First-principles data

HSE06 gives Rh on Zr's site in monoclinic ZrO2 in P21/c (charge +1, spin 1, about C1 symmetry, nucleus: O with 1 Rh at 1.82 Å and 2 Zr at 2.37 to 2.43 Å, 1.82 Å from the atom with the most spin) a net p spin on the atom (in its PAW sphere) of 0.431 electrons.
HSE06 predicts that a defect pair of Hf replacing Al and Zr replacing Al (Hf_{Al}–Zr_{Al}) in AlN (charge -1, spin 1/2, about Cs symmetry, nucleus: N with 3 Al at 1.87 to 1.88 Å, 1 Hf at 2.14 Å and 1 Zr at 2.67 Å, 2.67 Å from the atom with the most spin) has a net p spin on the atom (in its PAW sphere) of 0.018 electrons.
HSE06 predicts that a defect pair of In replacing Hf and Zr replacing Hf (In_{Hf}–Zr_{Hf}) in m-HfO2 (charge +1, spin 1, about C1 symmetry, nucleus: O with 2 Hf at 2.07 to 2.11 Å and 1 O at 2.32 Å, 2.98 Å from the atom with the most spin) has a net p spin on the atom (in its PAW sphere) of 0.516 electrons.
HSE06 predicts that C on O's site next to a vacancy of O in β-Ga2O3 in C2/m (charge -1, spin 1/2, on the O site with 3 Ga at a mean 1.91 Å and the O site with 4 Ga at a mean 2.01 Å, about Cs symmetry, nucleus: O with 3 Ga at 1.83 to 1.93 Å, 1.86 Å from the atom with the most spin, mean of 2 alike) (remark: this charge is never the stable one) has a net p spin on the atom (in its PAW sphere) of 0.051 electrons.